Simulation summary

[r2SCAN] RuIn3(1 0 0) surface (Pnma), 7.3 Å thick film: work function = 4.1 eV
[r2SCAN] InBiO2(10-10) surface (P6_3/mmc), 11.6 Å thick film (remark: doubtful): work function = 3.9 eV
[PBEsol] Mg2Rh6C(1 1 1) surface (Fm-3m), 18.1 Å thick film: work function = 4.8 eV
[HSE06] Sc5Bi4Se, (001) thin film, around 15 Å in thickness, indices relative to the ordered structure's axes, outermost Bi exchanged for As: work function = 3.4 eV